First-principles data

| compound | symmetry | case | theory | remark | surface energy σ [J m-2] |
|---|---|---|---|---|---|
| SnRuLa | C2/m, monoclinic | (0 0 1) slab, 9.9 Å thick layer | GGA-PBEsol | - | 0.9 |
| NaLuPo2 | R-3m | (11-20) surface, 6.6 Å film | PBEsol+D3 | doubtful: it includes the strain energy of another functional's geometry | 0.8 |
| O3-TiNaS2 | - | (11-20) slab, 13.9 Å thick layer | SevenNet-l3i5 (machine-learned potential) | - | 0.5 |
| BaRhPdSb2 | P4/nmm | (100) surface, 7.0 Å film | r²SCAN | - | 0.8 |
| NiGe | P4/nmm, tetragonal | (0 0 1) slab, 14.4 Å thick layer | GGA-PBEsol | - | 1.4 |
| CaRuCoAs2 | I-4m2 | (100) surface, 4.0 Å film | HSE | doubtful: it includes the strain energy of another functional's geometry | 1.0 |
| MnCo4Ni8 | C2/m | (100) surface, 11.7 Å film | GGA-PBEsol | - | 2.9 |
| Ag2SrLi2P2 | R-3m, rhombohedral | (10-11) slab, 11.0 Å thick layer | rev-vdW-DF2 | doubtful: it includes the strain energy of another functional's geometry | 1.2 |